Simulation summary

Calculations on BaAg2ZrTe4 (space group Cmm2) with AM05 yield a directionally averaged hole effective mass (harmonic mean) of 0.568 m_e.

Calculations on GaAlO<sub>3</sub> (space group No. 161) (+1% uniaxial strain along [0001], other dimensions held) with PBEsol yield an average nearest-neighbor distance of 1.892 Å, a minimum distance from O to its nearest neighbors of 1.884 Å and a d<sub>max</sub> from O to its first coordination shell of 2.098 Å.

With PBEsol, we obtain for MgHg<sub>4</sub>SeTe<sub>4</sub> (space group No. 160) a cell volume per atom of 33 Å^3/atom.

With PBE, we obtain for ordered Mg<sub>0.5</sub>Zn<sub>0.5</sub>O (space group No. 26) a cell parameter a of 3.305 Å, a lattice parameter b of 5.677 Å, a lattice parameter c of 5.233 Å, a crystal density of 4.116 g/cc and an average nearest-neighbor distance of 1.988 Å.

With LDA, we obtain for CdGeS<sub>2</sub> (space group No. 140) (+3.6% biaxial strain in the (001) plane) (remark: doubtful: it includes the strain energy of another functional's geometry) a strain energy of 16.62 meV atom⁻¹.

Calculations on MoHfN<sub>2</sub> (space group No. 164) with WC (remark: doubtful) yield a D(E) averaged from about 0.2 eV below to about 0.2 eV above E<sub>F</sub> of 0.254 states/eV per atom.

With PBE+D3(BJ), we obtain for NaBH<sub>8</sub>O<sub>7</sub> (space group No. 2) (+2% biaxial strain in the (001) plane, other dimensions held) an electron band mass of 2.42 m_e.

Experimentally, ZnTe (F-43m) has a formation enthalpy of -28.1 kcal/mol (298 K). With PET-MAD-S 1.6 (machine-learned potential), we obtain for hexagonal zinc telluride (space group No. 186) a heat of formation of -0.6 eV per atom.